Calculated properties

Compound  Space group  System  Method  Average outward movement of the atoms coordinating the defect site [angstrom]  Largest atomic shift in the host crystal [angstrom]
tetragonal Zn$_{4}$Ca$_{2}$GeSi$_{3}$  P$\bar{4}$m2, #115  neutral Zn vacancy (V$_{Zn}$) (site 1 of 3), supercell of 30 atoms  r2SCAN  -0.042  0.100
trigonal Ni$_{2}$CoTi$_{2}$Si$_{4}$  P3m1, #156  neutral Ni vacancy (V$_{Ni}$) (next to 5 Si and 3 Ti), supercell of 36 atoms  r2SCAN  -0.053  0.238
monoclinic Co$_{2}$Ru$_{7}$Mo  Cm, #8  neutral Co vacancy (V$_{Co}$) (site 1 of 2), supercell of 30 atoms  r2SCAN  0.007  0.054
orthorhombic Zn$_{2}$HgCdTe$_{4}$  Amm2, #38  neutral Cd vacancy (V$_{Cd}$), supercell of 32 atoms  r2SCAN  -0.234  0.255